With r²SCAN, we obtain for the (109) surface of Fe5Pt4 (space group I4/mmm) (remark: on (109), with the saddle 0.44 eV below the gas) a kinetic barrier to dissociative adsorption of H2S gas with the r2SCAN meta-GGA of 0.00 eV.